Task: estimate the PBEsol on r²SCAN+rVV10 geometries result for a freestanding HfO2 membrane with (001) faces and 6 cation layers, derived from the polar oIII polymorph (Pca2_1) (polar axis c, 1×2 cell, with 2 × (OH⁻ added on the positive face and H⁺ added on the negative face), doped with 2 In for Hf and 1 O vacancy per 52 Å² cell, dopants in the outermost cation layer at the polarization's negative face) (remark: the same calculation in r2SCAN+rVV10 missed its lab check).
Answer: segregation energy from the film's middle (negative if favorable) -0.372 eV per In